compound; space group; case; functional; remark; result
CaHf2O5; Cmcm; (001) in-plane biaxial strain of -1.5%; MACE-MPA-0 (machine-learned potential); -; "E(ε) − E(0) 5.772 meV atom⁻¹; average in-plane normal stress (+ tensile, − compressive) -4.139 GPa"
In3AlN4; Pm; (001) in-plane biaxial strain of -3%; DFT (PBEsol); -; "directional harmonic mean hole mass ⟨1/mh*⟩⁻¹ 0.179 m0; E(ε) − E(0) 20.83 meV atom⁻¹; average in-plane normal stress (+ tensile, − compressive) -7.855 GPa"
ZnSe; P4/nmm; -; PBEsol+D3(BJ); doubtful: it includes the strain energy of another functional's geometry; energy relative to zinc blende 147.3 meV atom⁻¹
Al8PAs7; Pm; -; HSE06 hybrid DFT; -; theoretical lowest direct bandgap 2.150 eV
SnCO4; Cc; +1% biaxial strain in the (001) plane; DFT (PBEsol); -; "distance from C to its farthest first-shell neighbor 1.438 Å; strain perpendicular to the (001) plane -0.481 %"
PbSi7; I-42m; -; GFN1-xTB (tight binding); -; average volume per atom 23.9 A^3/atom
TbFe2Al; P-3m1; -; DFT (PBE); -; "unit cell dimension a 5.301 Å; c lattice constant 16.29 Å"
WVGe2; Pmm2; -; DFT-LDA; -; average volume per atom 14.5 A^3/atom